tetragonal HfW2N in P4/nmm by DFT-PBEsol -> volume 13.7 Å³/atom